Computed values

Task: estimate the r²SCAN+rVV10//rev-vdW-DF2 result for the decomposition of RhF₄* to RhF₃* + F* over Al/Rh-terminated RhAl(110) in the presence of preadsorbed atomic carbon (7.9 atoms/nm²) (in-plane cell area 1.01 nm²) (remark: the same calculation in rev-vdW-DF2 missed its lab check on clean surfaces' barriers; the surface itself rearranges; a bond is so stretched that an adsorbate may be little more than its pieces; the layer rearranges into a lower form than its reference; an adsorbed state may be short-lived; the layer rearranges into a higher form than its reference, and a lower one may exist; the layer has a lower arrangement that the search missed; counts from the reactant's rearranged layer; may include a further rebuilding of the surface; the layer is metastable; no saddle was found on the path; further bonds break past the saddle).
Answer: energy of the highest point on the proposed reaction path with respect to the isolated adsorbed products 1.85 eV

Q: What does RPBE//rev-vdW-DF2 give for O₃* dissociation to O₂* + O* on Cl/Rh(211) with 5.6 Cl atoms/nm² (in-plane cell area 1.07 nm²) (remark: an adsorbed state may be short-lived; no saddle, as the path falls straight to the products; a reactant or product has no intact minimum)?
A: The energy of the highest point on the proposed reaction path with respect to the isolated adsorbed products is 1.20 eV.